Calculated properties

When the O atom (of those within 4 Å) whose 1s level changes most at an O vacancy (charge 0) in amorphous In-Ga-Zn oxide (In:Ga:Zn = 5:1:6) is calculated with HSE06 on r2SCAN geometries (remark: such values missed their lab check; a learned potential made the glass; some sites may ionize in a larger cell; some sites include a lasting rearrangement of the glass), the size of the quadrupole coupling C_Q of ¹⁷O (mean over 26 sites) is 3.09 MHz, the size of the quadrupole coupling C_Q of ¹⁷O (lowest of 26 sites) is 0.73 MHz, the size of the quadrupole coupling C_Q of ¹⁷O (highest of 26 sites) is 6.37 MHz, the scatter (1σ) of the size of the quadrupole coupling C_Q of ¹⁷O (over 26 sites) is 1.39 MHz, the size of the quadrupole coupling C_Q of ¹⁷O (mean over the 3 sites where it's bonded to 1 Ga and 3 Zn) is 2.09 MHz and the size of the quadrupole coupling C_Q of ¹⁷O (mean over the 3 sites where it's bonded to 2 In, 1 Ga and 1 Zn) is 2.48 MHz.